First-principles data

1. (1 0 0)-oriented tetragonal silver thioarsenate surface (I-42m), 11.3 Å thick film: PET-OMat-S+D3(BJ) (machine-learned potential) surface energy 0.5 J/m2
2. monoclinic Ag5Al7 (Pm), neutral aluminum-site vacancy (VAl) (site 1 of 5), calculated in a cell of 24 atoms: DFT-HSE06 density of states within about 0.4 eV of the Fermi level 0.263 states/eV per atom
3. rhombohedral SrCdAsI (R-3m), freestanding sheet, 1-layer-thick film: r²SCAN+D4 ionization energy 5.7 eV
4. (0 0 1)-oriented orthorhombic Mg6Sn5Bi surface (Immm), 7.2 Å thick film: DFT-PBEsol work function 4.0 eV